Computed values

compound & space group & case & theory & result \\
\hline
trigonal NbIn4S2 & P-3m1 & wavelength: 633, thickness: 10 & r2SCAN+rVV10 & least plasma energy over polarisations 1.78 eV; ratio of the second-greatest to the greatest of the three principal plasma energies 1; reflectance at 633 nm 79 %; plasmonic quality −ε1/ε2 at 633 nm 1.47; lightness L* 89; redness a* 1 \\
Pt3S2 & R-3m & wavelength: 633, thickness: 10 & DFT-r2SCAN & least plasma energy over polarisations 1.83 eV; ratio of the second-greatest to the greatest of the three principal plasma energies 1; reflectance at 633 nm 54 %; plasmonic quality −ε1/ε2 at 633 nm 0.47; lightness L* 79; redness a* -3 \\
cubic Sc3O4 & Pm-3m & - & DFT-r2SCAN & least plasma energy over polarisations 4.48 eV; ratio of the second-greatest to the greatest of the three principal plasma energies 1; share of sunlight that a flat surface absorbs 42 %; transmittance of daylight through a film 10 nm thick 93 %; plasmonic quality −ε1/ε2 at 633 nm 1.72; reflectance at 633 nm 60 % \\
rhombohedral Zr3TiN4 & R-3m & - & DFT-r2SCAN & least plasma energy over polarisations 6.99 eV; ratio of the second-greatest to the greatest of the three principal plasma energies 0.97; share of sunlight that a flat surface absorbs 15 %; transmittance of daylight through a film 200 nm thick 0.00 %; plasmonic quality −ε1/ε2 at 555 nm 4.34; reflectance at 555 nm 87 % \\
Ta3WS8 & Imm2 & - & DFT-r2SCAN & least plasma energy over polarisations 0.49 eV; ratio of the second-greatest to the greatest of the three principal plasma energies 0.87; share of sunlight that a flat surface absorbs 69 %; plasmonic quality −ε1/ε2 at 1064 nm 0.00; reflectance at 1064 nm 11 %; contrast of the reflectance between polarisations at 1064 nm 8 points \\
tetragonal Sr7Bi2F10 & I4/mmm & - & DFT-r2SCAN & least plasma energy over polarisations 0.00 eV; ratio of the second-greatest to the greatest of the three principal plasma energies 1; share of sunlight that a flat surface absorbs 51 %; transmittance of daylight through a film 10 nm thick 99 %; plasmonic quality −ε1/ε2 at 633 nm 0.00; reflectance at 633 nm 60 % \\
rhombohedral Sr3LaTiNb3O12 & R-3m & - & DFT-r2SCAN & least plasma energy over polarisations 4.09 eV; ratio of the second-greatest to the greatest of the three principal plasma energies 0.99; share of sunlight that a flat surface absorbs 46 %; transmittance of daylight through a film 10 nm thick 90 %; plasmonic quality −ε1/ε2 at 633 nm 1.32; reflectance at 633 nm 54 % \\
cubic LiMgIrSn & F-43m & - & r2SCAN+rVV10 & least plasma energy over polarisations 6.71 eV; ratio of the second-greatest to the greatest of the three principal plasma energies 1; share of sunlight that a flat surface absorbs 34 %; transmittance of daylight through a film 10 nm thick 44 %; plasmonic quality −ε1/ε2 at 633 nm 0.30; reflectance at 633 nm 44 % \\